DFT-HSE06 predicts that Ba₂AlTaS₆ (R3̄m, rhombohedral) has a calculated band gap of 1.22 eV.